1. Nb on Hf's site near the interface of monoclinic HfO2(001) on amorphous SiO2, 1.0 Å into monoclinic HfO2 from interface 2, site bonded to 7 O: DFT-r2SCAN (remark: one site in one model; shallow levels aren't counted) stable charge q for E_F at the VBM of monoclinic HfO2 1 e, stable charge with the Fermi level at the CBM of monoclinic HfO2 -1 e